{"formula": "reaction of HCl with Sn(OH)3(NHSnF3) in water to give SnF3Cl and Sn(OH)3(NH2)", "case": "undissociated solutes at 1 mol L⁻¹ in pure water, no explicit solvent molecules", "xc": "ωB97M-V/C-PCM//B3LYP-D4", "remark": "checked against only a few measurements", "ΔG_rxn at 25 °C [kJ/mol]": -48.8}
{"formula": "adsorbate-free Mo(110)", "case": "band of the antisymmetric Mo-N stretch of NH2 bonded to two Mo (one mode per cell) at the reacting site before the step NH2* → NH* + H* (earlier: NH2 is adsorbed alone), in-plane cell area of 1.1 nm²", "xc": "PBEsol", "remark": "not checked against measurements", "out-of-plane IR intensity per cell [km/mol]": 0.0}
{"formula": "4-atom rhenium cluster supported on β-Si3N4(10-10) bearing 4.5 NH2 and 4.5 NH per square nanometre", "case": "best structure from the search, no reaction with the substrate", "xc": "PBEsol", "remark": "the same calculation in r2SCAN+rVV10 missed its lab check; may include a change of the surface itself; rests on an intact structure that is metastable against reacting with the surface; the program warned about an electronic state", "binding energy of one atom to the rest of the adsorbed cluster, relative to an isolated adatom (positive if bound) [eV]": 6.31}
{"formula": "zinc-blende Si0.5Ge0.5", "sg": "F-43m", "case": "P_{Ge}-B_{Ge} pair, an ordered alloy, charge 0, Cs symmetry, local vibrational mode: the highest of 10", "xc": "r2SCAN", "KE(defect B)/KE(mode)": 0.81, "kinetic energy fraction of the mode localized on the larger contributor of the 2 Si neighbors at 2.10 Å from the defect B": 0.09, "lower of the kinetic energy distribution (KED) fractions for the 2 silicon atoms 2.10 Å from the defect's boron": 0.09, "angle of the mode eigenvector to a ⟨110⟩ axis at the defect's boron atom [°]": 0}
{"formula": "gas-phase dissociative ionization e⁻ + Ir(allyl)(CO)2 → Ir(allyl)(CO)⁺ + CO + 2 e⁻", "xc": "CCSD(T)//ωB97X-D3(BJ)", "remark": "not checked against measurements", "0 K thermochemical threshold energy [eV]": 10.00}
{"formula": "amorphous multicomponent oxide with In, Ga and Zn cations in a mole ratio of 1:2:1", "case": "Ga atom (bonded to 4 O; 3.01 Å from the defect) at an O vacancy holding one H (charge +1; as H on metal; the missing O was bonded to 2 Ga and 1 Zn; nearest metals Ga at 1.6 Å, Zn at 2.6 Å, Ga at 2.7 Å, Ga at 2.9 Å and Ga at 3.1 Å)", "xc": "r2SCAN", "remark": "not checked against measurements; a learned potential made the glass; without the cell's charged background, about 0.2 eV higher per unit of positive charge; with the core hole its sign may differ", "initial-state Ga 1s core-level binding energy shift relative to the Ga average in the defect-free film [eV]": -0.06, "defect-induced initial-state shift in the Ga 1s binding energy of the same atom [eV]": 0.13}
{"formula": "amorphous Ga-Zn oxide (Ga:Zn = 2:1)", "case": "O atom (bonded to 2 Ga and 1 Zn; 3.68 Å from the defect) at interstitial H (charge +1; as a hydroxyl; nearest metals Ga at 2.5 Å, Zn at 2.6 Å, Ga at 3.2 Å, Zn at 3.3 Å and Ga at 3.3 Å)", "xc": "r2SCAN", "remark": "such values missed their lab check; a learned potential made the glass; includes a lasting rearrangement of the glass", "oxygen-17 quadrupolar coupling C_Q [MHz]": 5.54, "asymmetry parameter of the nuclear quadrupole interaction": 0.68}
{"formula": "W", "sg": "Im-3m", "case": "free-standing (110) nanofilm (thickness 1.12 nm), 5-atomic-layer slab, ordered N adsorption on the top side at a coverage of 7 × 10¹⁴ atoms/cm², conduction along [1-1-1] at 300 K", "xc": "RPBE on rescaled r2SCAN geometries", "remark": "not checked against measurements", "ballistic conductance per unit width for a Fermi level shift of -0.2 eV [G₀/nm]": 11.4, "ballistic conductance per unit width for a Fermi level shift of -0.1 eV [G₀/nm]": 11.8, "ballistic conductance per unit width for a Fermi level shift of +0.1 eV [G₀/nm]": 11.3, "ballistic conductance per unit width for a Fermi level shift of +0.2 eV [G₀/nm]": 11.9}
{"formula": "C", "sg": "Fd-3m", "case": "Al on C's site next to interstitial C, charge -2, spin 1/2, about Cs symmetry, nucleus: C with 4 C at 1.44 to 1.58 Å, 2.22 Å from the atom with the most spin, mean of 2 alike", "xc": "HSE06", "¹³C Fermi contact term a [MHz]": 69.0, "¹³C anisotropic hyperfine parameter b (A∥ = a + 2b) [MHz]": 5.30, "site spin magnetisation (Voronoi-cell integration) [electrons]": 0.040, "s-projected spin magnetization within the atom's PAW sphere [electrons]": 0.010, "net p-electron spin within the atom's projector augmented-wave sphere [electrons]": 0.024}
{"formula": "reaction Ru(CH2CHCHCH2)(PhEt)* → Ru(PhEt)* + CH2CHCHCH2* on Ru(10-15) precovered with 5.9 O per nm²", "case": "1.69 nm² cell, PhEt: ethylbenzene", "xc": "harmonic transition-state theory on r2SCAN+rVV10//rev-vdW-DF2", "remark": "the same calculation in rev-vdW-DF2 missed its lab check on clean surfaces' barriers; the layer rearranges into a higher form than its reference, and a lower one may exist; the search may have missed a lower arrangement of the layer; may be too fast, as any rise to the separated fragments isn't counted", "decadic logarithm of the forward rate coefficient in s⁻¹ at 200 °C": 13.0, "decadic logarithm of the forward rate coefficient in s⁻¹ at 300 °C": 13.1, "decadic logarithm of the forward rate coefficient in s⁻¹ at 400 °C": 13.1, "log10 of the probability of reaction per impinging gas molecule at 300 °C, provided the layer does not block it": 0.0}
{"formula": "Be-substituted Pbca HfO2 (antipolar orthorhombic), Be/(all cations) = 3.12%, compensating O vacancy site fraction = 1.56%", "case": "in-plane cell vectors of the polar phase's (111) plane scaled by -2% biaxial strain, own orientation of lowest energy, one special quasi-random Hf31BeO63 cell", "xc": "r2SCAN", "remark": "not checked against measurements", "smallest pseudocubic lattice constant [Å]": 4.986, "intermediate pseudocubic lattice parameter [Å]": 5.012, "max(apc, bpc, cpc) [Å]": 5.194}
{"formula": "α-Al2O3(1-102) (initially bare) at a coverage of 0.8 HF/nm²", "case": "reaction HF(g) → HF(surface, split or whole), surface area of 1.22 nm² per cell", "xc": "(RPA+rSE)@PBEsol//r2SCAN+rVV10", "remark": "not checked against measurements", "coverage-averaged reaction energy, 0 → this coverage [eV]": -2.17}
{"formula": "the gas-phase ligand exchange MoOCl4 + Al(N(CH3)2)3 → MoO(N(CH3)2)Cl3 + Al(N(CH3)2)2Cl", "xc": "ωB97M-V//ωB97X-D3(BJ)", "remark": "not checked against measurements", "ΔHr(T = 298 K) [kJ/mol]": -130.0, "reaction Gibbs energy ΔrG at 100 °C and 1 bar [kJ/mol]": -141.0, "reaction Gibbs energy ΔrG at 200 °C and 1 bar [kJ/mol]": -143.5, "reaction Gibbs energy ΔrG at 300 °C and 1 bar [kJ/mol]": -146.0, "reaction Gibbs energy ΔrG at 400 °C and 1 bar [kJ/mol]": -148.4}
{"formula": "a-SiO2 slab carrying 1.4 free OH per nm² of surface", "case": "etch step (*O)2SiF2 + HF(g) + NH3(g) → (*O)SiF3 + *OH + NH3(g) (HF breaking the Si-O back bond, with NH3 as the proton's relay; once the site has reacted with 1 HF), Si center, neighbors before reaction F (1.58 Å), F (1.58 Å), O (1.59 Å) and O (1.61 Å), scission of the 1.59 Å bond, 1.45 nm² cell", "xc": "r2SCAN+rVV10", "remark": "one patch of a glass that a learned potential made; one site of one small amorphous model; other bonds change too; the product has a lower form; the surface is metastable, as it has a lower form", "zero-point correction ΔE_ZPE to the energy of reaction from isolated reactants to isolated products [eV]": 0.08}
{"formula": "amorphous multicomponent oxide with In, Ga and Zn cations in a mole ratio of 3:1:1", "case": "Ga atom (neighbours O at 1.84, 1.85 and 1.92 Å; nearest metal In at 2.98 Å; 1.63 Å from the defect) with the most spin in its sphere at an O vacancy with one H 2.9 Å away (charge 0; as H on metal; the missing O was bonded to 2 In, 1 Ga and 1 Zn; the metals nearest to the vacant site are Ga at 1.6 Å, In at 2.2 Å, In at 2.3 Å, Zn at 2.4 Å and Ga at 3.2 Å)", "xc": "LAK on r2SCAN geometries", "remark": "a learned potential made the glass; the structure isn't a minimum in HSE06; it may ionize in a larger cell; this form is never the stable one in HSE06", "s-projected atomic spin population (PAW sphere) [electrons]": 0.134, "α minus β p-electron population in the atom's PAW sphere [electrons]": 0.117, "spin-up minus spin-down d occupation in the atom's PAW sphere [electrons]": -0.001}
{"formula": "PF3 surface species on a NiAl(100) slab with aluminum termination", "xc": "rev-vdW-DF2", "remark": "this method missed its lab check", "ΔE_ads (negative for stable adsorption) [eV]": -2.34, "formation energy referenced to gas-phase HF, PH3 and H2 [eV]": -3.74}